DFT results

formula, case, theory, remark, shortest bond from adsorbate Mo to surface Si [Å], shortest bond from adsorbate F to surface Si [Å], longest Mo-F bond length within the adsorbate [Å]
"MoF5 on Si-precovered (17.7 nm⁻²), Si-terminated Mo3Si(110)", surface cell area 1.35 nm², rev-vdW-DF2, the surface itself rearranges; the search may have missed a lower arrangement of the layer, 2.44, 1.74, 2.29